First-principles data

[rev-vdW-DF2] HfSnS4 (space group P-3m1), +0.5% biaxial strain in the (0001) plane: volume = 22.8 Å³/atom
[r²SCAN] FeZr2 (space group I4/mcm, #140): density of states within about 0.4 eV of the Fermi level = 0.969 states/eV per atom, highest zone-centre vibration of the computed cell = 252.7 cm⁻¹